Computed values

We ran r2SCAN+rVV10 on MoOCl4 adsorbed on HfO₂(1̄11) (monoclinic, hydroxylated, terminal OH 2.3/nm², bridging OH 2.3/nm²) (1.31 nm² supercell) (remark: includes a surface proton's move; the adsorbed molecule has a nearly broken bond) and found that its nearest-neighbour distance from the molecule's Mo to surface O is 1.83 Å, its nearest-neighbour distance from the molecule's Cl to surface Hf is 2.56 Å, its nearest-neighbour distance from the molecule's Cl to surface H is 2.17 Å, its adsorption-induced elongation of the molecule's longest-stretched Mo-Cl bond is 20 % and its Q_Bader(adsorbate) is -0.43 e. When the reaction C6H13F3NSi* → C3H4F3* + C3H9NSi* at a full inhibitor layer of (dimethylamino)dimethyl(3,3,3-trifluoropropyl)silane (bound by SiMe2(C2H4CF3)(NMe2) → SiC6H13NF3* + CH3*; 1.3 per nm²) on bare W(110) (1.48 nm² cell) is calculated with rev-vdW-DF2//r2SCAN+rVV10 (remark: r2SCAN+rVV10 missed its lab check on layers' densities and losses), the activation energy E_a is 0.68 eV. When the reaction O-H* + RuCpEt(CO)2 → O-RuEt(CO)2* + CpH (RuCpEt(CO)2 = dicarbonyl(cyclopentadienyl)(ethyl)ruthenium) at a full inhibitor layer of bis(dimethylamino)dimethylsilane (bound by SiMe2(NMe2)2 + H* → SiC4H12N* + C2H7N; 2.1 per nm²), less one molecule per cell, on a-SiO₂ with an OH site density of 4.1 sites/nm² (10 Pa gas pressure, 1.45 nm² cell) is calculated with transition-state theory on rev-vdW-DF2//r2SCAN+rVV10 (remark: not checked against measurements; one patch of a glass that a learned potential made; the reference layer relaxed to a lower form; the slab has a lower form; with estimated vibrations), the log10 of net reaction events per site per second at 150 °C, disregarding competing reactions is -18.6, the log10 of net reaction events per site per second at 250 °C, disregarding competing reactions is -15.4 and the log10 of net reaction events per site per second at 350 °C, disregarding competing reactions is -13.3. When the reaction Hf(NMe2)4 → Hf(NMe2)3* + NMe2* (Hf(NMe2)4 = tetrakis(dimethylamido)hafnium) at a full inhibitor layer of (dimethylamino)dimethyl(octyl)silane (bound by SiMe2(nOct)(NMe2) → SiC12H28N* + ½ H2; 1.9 per nm²) on bare Ru(0001) slab (10 Pa gas pressure, 1.57 nm² cell) is calculated with transition-state theory on rev-vdW-DF2//r2SCAN+rVV10 (remark: not checked against measurements; from a constrained structure, not a true saddle; the final products' energy is unknown; the inhibitors move aside, over an unknown barrier; with estimated vibrations), the log10 of net reaction events per site per second at 350 °C, disregarding competing reactions is -22.2. We ran optB88-vdW//r2SCAN+rVV10 on the reaction O-H* + Mo(C6H6)2 → O-Mo(C6H6)(C6H6·H)* on TiN(111), with a full layer of O in the places of the next N, and H on one O in three (0.93 nm² cell) (remark: not checked against measurements; a structure isn't fully relaxed) and found that its energy of the adsorbed products relative to the separated reactants, with surface annealing is -0.04 eV.